Simulation summary

Compound; System; Theory; Remark; Built-in voltage V_bi (top minus bottom electron barrier, D = 0) [V]
ferroelectric t-PbTiO3(001) (P4mm) between (001)-oriented platinum plates with no voltage across them; 17 cation planes thick, ending in PbO, fcc Pt strained to fit the film, single domain, with Ba in place of all the outermost cations at its top interface; RPBE on r2SCAN+rVV10 geometries; "not checked against measurements; carriers spilled into the film in r2SCAN+rVV10, so barriers and fields reflect a pinned band edge, not the interface; an interface reacted; such voltages were far off in lab checks, mostly with the wrong sign"; -0.37
orthorhombic (Pca2_1) Hf0.5Zr0.5O2(001) ferroelectric capacitor with Mo(110) electrodes at zero bias; 8 cation planes thick, ordered alloy, bcc Mo strained to fit the film, abrupt single-domain model, polarization counted from cubic fluorite, with Ti in place of all the outermost cations at its top interface; TASK on r2SCAN+rVV10 geometries; "not checked against measurements; such voltages were far off in lab checks, mostly with the wrong sign"; 0.04
polar orthorhombic Hf0.5Zr0.5O2(001) thin film (space group Pca2_1) with silicon-terminated CoSi2(001) top and bottom electrodes shorted together; 8 cation planes thick, ordered alloy, fluorite-type CoSi2 strained to fit the film, abrupt single-domain model, polarization counted from cubic fluorite, with 1 O removed for each outermost cation at its top interface; TASK on r2SCAN+rVV10 geometries; "not checked against measurements; the electrode is strained by up to 5.1%; such voltages were far off in lab checks, mostly with the wrong sign"; -0.69
wurtzite-phase Al0.67Sc0.33N(0001) layer between two aluminum (111) contacts held at the same potential; 8 cation planes thick, ordered alloy with zigzag chains of the rarer cation, fcc Al strained to fit the film, abrupt single-domain model, with 1 N added for each outermost cation at its top interface; RPBE on r2SCAN+rVV10 geometries; "not checked against measurements; an electrode reconstructed; a band edge is near the Fermi level in r2SCAN+rVV10, so carriers may spill into the film; such voltages were far off in lab checks, mostly with the wrong sign"; -0.08
shorted capacitor of wurtzite Al0.67Sc0.33N (0001) on Ti-ended TiN(111) and under Ru(0001); 8 cation planes thick, ordered alloy with zigzag chains of the rarer cation, rock-salt TiN and hcp Ru strained to fit the film, abrupt single-domain model; RPBE on r2SCAN+rVV10 geometries; "not checked against measurements; the bottom electrode is strained by up to 5.6%; such voltages were far off in lab checks, mostly with the wrong sign"; 0.36
orthorhombic (Pca2_1) Hf0.5Zr0.5O2(111) ferroelectric capacitor with Ru(0001) electrodes at zero bias; 6 cation planes thick, ordered alloy, hcp Ru strained to fit the film, abrupt single-domain model, polarization counted from cubic fluorite, with 1/2 N added for each outermost cation at its top interface; TASK on r2SCAN+rVV10 geometries; "not checked against measurements; such voltages were far off in lab checks, mostly with the wrong sign"; 0.21
shorted ferroelectric capacitor with P4mm PbTiO3(001) meeting the terminal Ir plane of IrAl(001) at both interfaces; 16 cation planes thick, ending in TiO2 below and PbO above, CsCl-type IrAl strained to fit the film, abrupt single-domain model; PBEsol on r2SCAN+rVV10 geometries; "not checked against measurements; the electrode is strained by up to 8.3%; carriers spilled into the film in r2SCAN+rVV10, so barriers and fields reflect a pinned band edge, not the interface; such voltages were far off in lab checks, mostly with the wrong sign"; 0.41
orthorhombic (Pca2_1) Hf0.5Zr0.5O2(001) ferroelectric capacitor with W(110) electrodes at zero bias; 8 cation planes thick, ordered alloy, bcc W strained to fit the film, abrupt single-domain model, polarization counted from cubic fluorite, with 1/2 O removed and 1/2 N added for each outermost cation at its top interface; PBEsol on r2SCAN+rVV10 geometries; "not checked against measurements; such voltages were far off in lab checks, mostly with the wrong sign"; -0.23
a shorted capacitor of tetragonal (P4mm) BaTiO3 (001) between SrO-ended SrRuO3(001) electrodes; 17 cation planes thick, ending in TiO2, cubic perovskite SrRuO3 strained to fit the film, abrupt single-domain model, with Zr in place of all the outermost cations at its top interface; r2SCAN+rVV10; "not checked against measurements; a band edge is near the Fermi level in r2SCAN+rVV10, so carriers may spill into the film; such voltages were far off in lab checks, mostly with the wrong sign"; 0.06
metal–ferroelectric–metal stack (P4mm BaTiO3 (001) film, TiN (001) electrodes, short-circuited); 16 cation planes thick, ending in TiO2 below and BaO above, rock-salt TiN strained to fit the film, abrupt single-domain model; RPBE on r2SCAN+rVV10 geometries; "not checked against measurements; the electrode is strained by up to 6.1%; carriers spilled into the film in r2SCAN+rVV10, so barriers and fields reflect a pinned band edge, not the interface; rough, as the potential in the film isn't linear; such voltages were far off in lab checks, mostly with the wrong sign"; -0.29
a shorted capacitor of tetragonal (P4mm) PbTiO3 (001) between V(001) electrodes; 16 cation planes thick, ending in TiO2 below and PbO above, bcc V strained to fit the film, abrupt single-domain model; LDA on r2SCAN+rVV10 geometries; "not checked against measurements; the electrode is strained by up to 7.9%; carriers spilled into the film in r2SCAN+rVV10, so barriers and fields reflect a pinned band edge, not the interface; sensitive to the k-mesh; such voltages were far off in lab checks, mostly with the wrong sign"; 0.20
a shorted capacitor of wurtzite Al0.67Sc0.33N (0001) between Ti-ended TiN(111) electrodes; 8 cation planes thick, ordered alloy with zigzag chains of the rarer cation, rock-salt TiN strained to fit the film, abrupt single-domain model, with 1/3 N removed for each outermost cation at its top interface; LDA on r2SCAN+rVV10 geometries; "not checked against measurements; the electrode is strained by up to 5.6%; a band edge may be pinned at the Fermi level; such voltages were far off in lab checks, mostly with the wrong sign"; -0.64
a shorted capacitor of tetragonal (P4mm) PbTiO3 (001) between RuO2-ended SrRuO3(001) electrodes; 17 cation planes thick, ending in PbO, cubic perovskite SrRuO3 strained to fit the film, abrupt single-domain model, with Sr in place of all the outermost cations at its top interface; TASK on r2SCAN+rVV10 geometries; "not checked against measurements; carriers spilled into the film in r2SCAN+rVV10, so barriers and fields reflect a pinned band edge, not the interface; sensitive to spin; a band edge is near the Fermi level in r2SCAN+rVV10, so carriers may spill into the film; such voltages were far off in lab checks, mostly with the wrong sign"; -0.03
a shorted capacitor of wurtzite Al0.67Sc0.33N (0001) between Pt(111) electrodes; 8 cation planes thick, ordered alloy with zigzag chains of the rarer cation, fcc Pt strained to fit the film, abrupt single-domain model, with Si in place of all the outermost cations at its top interface; LDA on r2SCAN+rVV10 geometries; "not checked against measurements; an electrode reconstructed; such voltages were far off in lab checks, mostly with the wrong sign"; 0.16
short-circuited TiN(111)/Hf0.5Zr0.5O2(001)/TiN(111) capacitor with a polar Pca2_1 film and Ti-terminated electrodes; 8 cation planes thick, ordered alloy, rock-salt TiN strained to fit the film, abrupt single-domain model, polarization counted from cubic fluorite, with 1/6 O added for each outermost cation at its top interface; RPBE on r2SCAN+rVV10 geometries; "not checked against measurements; sensitive to spin; such voltages were far off in lab checks, mostly with the wrong sign"; 0.12
a shorted capacitor of tetragonal (P4mm) PbTiO3 (001) between Rh-ended RhAl(001) electrodes; 16 cation planes thick, ending in TiO2 below and PbO above, CsCl-type RhAl strained to fit the film, abrupt single-domain model; PBEsol on r2SCAN+rVV10 geometries; "not checked against measurements; the electrode is strained by up to 7.8%; carriers spilled into the film in r2SCAN+rVV10, so barriers and fields reflect a pinned band edge, not the interface; such voltages were far off in lab checks, mostly with the wrong sign"; 0.46
a shorted capacitor of polar (Pca21) Hf0.5Zr0.5O2 (001) on W(110) and under Mo(110); 8 cation planes thick, ordered alloy, bcc W and bcc Mo strained to fit the film, abrupt single-domain model, polarization counted from cubic fluorite; r2SCAN+rVV10; "not checked against measurements; sensitive to the k-mesh; such voltages were far off in lab checks, mostly with the wrong sign"; -0.16